Calculated properties

* tetragonal TiVC (P4/nmm), on the lattice of TiVN: PBEsol (ρλ)_c 10.41 10⁻¹⁶ Ω m²